First-principles data

AlCu14Sc in Pmm2
functional: r2SCAN
magnetization M: 0.00 μ_B/atom